Computed values

Compound & Case & Theory & Remark & Result \\
\hline
gaseous NO & name: nitric oxide & r²SCAN-D4//ωB97X-D3(BJ) & not checked against measurements & IP_vert 10.02 eV; adiabatic ionization potential 9.59 eV; VDE (anion) 0.73 eV \\
gaseous Si(NEt2) & name: (diethylamido)silicon & B2GP-PLYP-D3(BJ)//ωB97X-D3(BJ) & not checked against measurements & IP_vert 6.26 eV; adiabatic ionization potential 6.05 eV \\
gaseous BiF2 & name: bismuth difluoride & ωB97M-V//ωB97X-D3(BJ) & not checked against measurements & IP_vert 8.84 eV; adiabatic ionization potential 8.73 eV; vertical first electron affinity 1.59 eV \\
gaseous AlCl(NHMe) & name: chloro(methylamido)aluminium & ωB97M-V//ωB97X-D3(BJ) & not checked against measurements & IP_vert 8.05 eV; adiabatic ionization potential 7.06 eV; vertical first electron affinity 1.31 eV; adiabatic EA 1.82 eV; VDE (anion) 2.25 eV \\
gaseous SbOF & name: fluorooxoantimony & ωB97M-V//ωB97X-D3(BJ) & not checked against measurements & IP_vert 10.67 eV; adiabatic ionization potential 10.27 eV; vertical first electron affinity 1.49 eV; adiabatic EA 1.68 eV; VDE (anion) 1.80 eV \\
gaseous RhH(PF3) & name: hydrido(trifluorophosphine)rhodium & r²SCAN-D4//ωB97X-D3(BJ) & not checked against measurements & IP_vert 8.20 eV; adiabatic ionization potential 7.95 eV; vertical first electron affinity 0.78 eV; adiabatic EA 1.42 eV; VDE (anion) 2.53 eV \\
gaseous AsH2Et & name: ethylarsine & CCSD(T)//ωB97X-D3(BJ) & - & IP_vert 9.44 eV; adiabatic ionization potential 8.83 eV \\
gaseous InH2(PH3) & name: dihydrido(phosphine)indium & CCSD(T)//ωB97X-D3(BJ) & not checked against measurements & IP_vert 6.65 eV; adiabatic ionization potential 5.84 eV; vertical first electron affinity 0.69 eV; adiabatic EA 1.24 eV; VDE (anion) 1.73 eV \\
gaseous CuS & name: copper monosulfide & ωB97M-V//ωB97X-D3(BJ) & not checked against measurements & IP_vert 8.58 eV; adiabatic ionization potential 8.59 eV; vertical first electron affinity 1.89 eV; adiabatic EA 1.91 eV; VDE (anion) 1.90 eV \\
gaseous CrO2HEt & name: ethylhydridodioxochromium & PBE0-D3(BJ)//ωB97X-D3(BJ) & not checked against measurements; the double hybrid and the other functionals disagree & IP_vert 10.51 eV; adiabatic ionization energy (rearranged cation) 6.76 eV; vertical first electron affinity 0.88 eV; AEA (anion rearranges) 2.68 eV; VDE of the rearranged anion 3.29 eV \\
gaseous Al(OMe)3 & name: trimethoxoaluminium & PBE0-D3(BJ)//ωB97X-D3(BJ) & not checked against measurements & IP_vert 9.75 eV; adiabatic ionization energy (rearranged cation) 8.92 eV \\
gaseous Mo(PH3) & name: (phosphine)molybdenum & ωB97M-V//ωB97X-D3(BJ) & not checked against measurements; a species has a lower, rearranged form & IP_vert 5.51 eV; adiabatic ionization potential 5.48 eV; vertical first electron affinity 0.38 eV \\
gaseous AlMe(NCO) & name: (isocyanato)(methyl)aluminium & r²SCAN-D4//ωB97X-D3(BJ) & not checked against measurements & IP_vert 7.79 eV; adiabatic ionization potential 6.96 eV; vertical first electron affinity 0.98 eV; adiabatic EA 1.34 eV; VDE (anion) 1.69 eV \\
gaseous V(O)H & name: hydridooxovanadium & r²SCAN-D4//ωB97X-D3(BJ) & not checked against measurements & IP_vert 8.45 eV; adiabatic ionization potential 8.09 eV; vertical first electron affinity 1.24 eV; adiabatic EA 1.35 eV; VDE (anion) 1.44 eV \\
gaseous AlMe2Ph & name: dimethyl(phenyl)aluminium & r²SCAN-D4//ωB97X-D3(BJ) & not checked against measurements & IP_vert 8.76 eV; adiabatic ionization potential 8.31 eV; adiabatic EA 0.32 eV; VDE (anion) 1.02 eV \\
gaseous CuCp(OH) & name: (cyclopentadienyl)(hydroxo)copper & PBE0-D3(BJ)//ωB97X-D3(BJ) & not checked against measurements & IP_vert 8.28 eV; adiabatic ionization potential 8.08 eV \\